Simulation summary

With rVV10, we obtain for an isolated sheet of niobium telluride NbTe2 (space group P6_3/mmc) (1L) an E_form of -0.23 eV per atom.

With r²SCAN, we obtain for Ru5Co7 intermetallic (space group P-6m2) an E_form of 0.14 eV per atom.

Calculations on Ru7Ir5 intermetallic (space group P3m1) with LDA yield an E_form of -0.03 eV per atom.

Calculations on HfPd2Au6 (space group C2/m) with TM (remark: doubtful: it includes the strain energy of another functional's geometry) yield an E_form of -0.32 eV per atom.

With N12, we obtain for Hf3TaMn2Au18 intermetallic (space group I4mm) (remark: doubtful: it includes the strain energy of another functional's geometry) an E_form of 0.01 eV per atom.

With r²SCAN+SOC, we obtain for Ta3Pt4 intermetallic (space group I4/mmm) (remark: doubtful: it includes the strain energy of another functional's geometry) an E_form of -0.71 eV per atom.

With TPSS, we obtain for Cs1 H2 O4 P1 (space group Fdd2) (remark: doubtful: it includes the strain energy of another functional's geometry) an E_form of -1.81 eV per atom. In experiments on Cs1 H2 O4 P1 (P21/m), the formation enthalpy is -374 kcal/mol, or -2.027 eV/atom (298 K).

Calculations on the tungsten boride W2B3 (space group Imm2) with RPA@r²SCAN yield an E_form of -0.29 eV per atom.

With LAK, we obtain for the titanium ruthenium boride Ti2Ru6B (space group Fm-3m) (remark: doubtful: it includes the strain energy of another functional's geometry) an E_form of -0.34 eV per atom.

With PBEsol, we obtain for Sc3UCu8Si8 (space group I4mm) an E_form of -0.43 eV per atom.

With r²SCAN+rVV10, we obtain for FeMn2Pd2Ni3 intermetallic (space group P2/m) (remark: not the ground state) an E_form of -0.15 eV per atom.

With SCAN+rVV10, we obtain for CaIrAl3Ga3 intermetallic (space group P4mm) (remark: doubtful: it includes the strain energy of another functional's geometry) an E_form of -0.51 eV per atom.

With BLYP, we obtain for Fe6Pt2PdNi intermetallic (space group P4mm) an E_form of -0.08 eV per atom.

Calculations on Ba2CaMg3 intermetallic (space group P4/mmm) with optB86b-vdW (remark: doubtful: it includes the strain energy of another functional's geometry) yield an E_form of -0.08 eV per atom.

Calculations on Zr2TaNb3N2 (space group Imma) with HSE06 yield an E_form of -0.91 eV per atom.

With PBEsol+D3, we obtain for the lithium magnesium bismuth arsenide Li4Mg4BiAs3 (space group P-43m) an E_form of -0.68 eV per atom.

With LDA, we obtain for Li2BaSiSSe3 (space group Cm) an E_form of -1.32 eV per atom.

With mBEEF, we obtain for Zr2AuAl2 intermetallic (space group C2/m) (remark: doubtful: it includes the strain energy of another functional's geometry) an E_form of -0.69 eV per atom.

With r²SCAN, we obtain for Bi4SiGeO10 (space group Cm) an E_form of -1.79 eV per atom.

With LDA, we obtain for the platinum vanadium sulfide PtV2S6 (space group C2/m) (remark: doubtful: it includes the strain energy of another functional's geometry) an E_form of -0.84 eV per atom.

Calculations on Co7Pd3 intermetallic (space group P-6m2) with r²SCAN yield an E_form of 0.08 eV per atom.

With WC, we obtain for Mg2 S3 Se1 Zn2 (space group Amm2) an E_form of -1.07 eV per atom.

Calculations on Hf2ZrNi intermetallic (space group P4/mmm) with r²SCAN+rVV10 yield an E_form of -0.19 eV per atom.

With LAK, we obtain for Ca3Hf2SnN6 (space group C2/m) an E_form of -1.35 eV per atom.

Calculations on Sc3CoCu2 (space group Cmmm) with SevenNet-0 (machine-learned potential) yield an E_form of -0.34 eV per atom.

Calculations on the zirconium copper nitride Zr3CuN (space group Cmcm) with HSE06 yield an E_form of -0.91 eV per atom.

Calculations on Ag1 Cu4 Ga2 Li1 S8 (space group Amm2) with r²SCAN (remark: doubtful: it includes the strain energy of another functional's geometry) yield an E_form of -0.55 eV per atom.

With GAM, we obtain for the platinum palladium silicide Pt2PdSi4 (space group R-3m) (remark: doubtful: it includes the strain energy of another functional's geometry) an E_form of -0.34 eV per atom.

With r²SCAN, we obtain for Al2 As1 Ga1 In3 N3 P2 (space group P1) an E_form of -0.29 eV per atom.

Calculations on SrCa3Pd4 intermetallic (space group P4/mmm) with SOGGA (remark: doubtful: it includes the strain energy of another functional's geometry) yield an E_form of -0.48 eV per atom.

With PBEsol, we obtain for ZrIn2Ga (space group I4/mmm) an E_form of -0.39 eV per atom.

With PET-MAD-S 1.6 (machine-learned potential), we obtain for HfTa2Rh3Zn6 intermetallic (space group Cmm2) an E_form of -0.31 eV per atom.